DFT results

When MnCoAl2 (space group P4/mmm) is calculated with r²SCAN, the Re εr at 633 nm wavelength is 1.1 and the imaginary permittivity ε″ at 633 nm is 14. When monoclinic AgSrBrCl2 (space group P21/m, #11) is calculated with r²SCAN+rVV10, the energy above hull (E_hull) is 119 meV/atom, the atomization energy per atom is 3.66 eV per atom and the mass density is 3.91 g/cm^3.